Calculated properties

Formula; Symmetry; System; Functional; Remark; Result
ordered Cd0.25Zn0.75Se0.5Te0.5(11-20) surface; P3m1, #156; 10.5 Å film; r²SCAN+D3(BJ)-ATM; -; E_surf 0.3 J/m2
CaLaFeSnO6; Pc; -; r²SCAN+rVV10; not the ground state; maximum site-projected spin moment 4.061 μB
Ba2MoO4(001) surface; I4/mmm, #139; 20.2 Å film; HSE06; doubtful: the cell, or its vacuum, may be too small for this result; workfunction 0.9 eV
O7PbTi3; P21/m, #11; titanium-site vanadium (site 3 of 3), 1 in 12; r2SCAN; doubtful: differences from other cells or methods may come from unequal k-meshes, smearings or other settings; maximum site-projected spin moment 0.762 μB